With HSE06 hybrid DFT, we obtain for the (110) surface of Ba2Ca3Ag2 [C2/m] (8.4 Å film) a theoretical band gap of 0.00 eV.
Calculations on Fe2 Ir4 Pt3 [C2/m, no. 12] with TM (remark: not the ground state) yield a net magnetization of 0.69 μB per atom.
With DFT-LDA, we obtain for a neutral vacancy on the As sublattice (VAs) (site 3 of 3) in Al1 As6 In5 [P31m, no. 157] (36-atom cell, from the pure elements) (remark: doubtful: it includes the strain energy of another functional's geometry) a formation enthalpy of 2.57 eV.
With PET-OMAD-S (machine-learned potential), we obtain for In8GaBi2 [Immm] an E$_f$ of 0.04 eV per atom.
Calculations on Nb on the Si site (NbSi) in Ta$_2$Si (ditantalum silicide) [I4/mcm, no. 140] (1 in 8) with r2SCAN+SOC yield a D(E) averaged from about 0.4 eV below to about 0.4 eV above E$_F$ of 0.658 states/eV per atom.
With DFT (PBEsol), we obtain for neutral Mo on the Ta site (MoTa) (site 1 of 2) in Mo3 Ta4 [R$\bar{3}$m, no. 166] (28-atom cell, Mo-rich) a formation enthalpy of -0.49 eV.
Calculations on a (11$\bar{2}$0) slab of Mo1 Ru7 [P$\bar{6}$m2, no. 187] (4.1 Å film) with DFT (PBEsol) yield a surface energy σ of 3.40 J m⁻².
With HSE06 hybrid DFT, we obtain for the (100) surface of Cu3Ge [I4/mmm] (14.7 Å film) a theoretical band gap of 0.00 eV.
Calculations on a (010) slab of Cd4 Hg1 S4 Se1 [Cm, no. 8] (6.2 Å film) with AM05 (remark: doubtful: it includes the strain energy of another functional's geometry) yield a surface energy σ of 0.39 J m⁻².
Calculations on a neutral Te vacancy (site 3 of 5) in Mg3Cd3STe5 [P3m1] (48-atom cell, from the pure elements) with HSE06 hybrid DFT (remark: doubtful: it includes the strain energy of another functional's geometry) yield a formation enthalpy of 3.64 eV.
With TPSS, we obtain for the (110) surface of Rb3TaSe2Po2 [Fmm2] (21.2 Å film) an IP of 4.80 eV.
With SevenNet-0 (machine-learned potential), we obtain for As substituting for Bi in Sr2HgPBi [P-1] (1 in 6) an energy of substitution of -0.35 eV.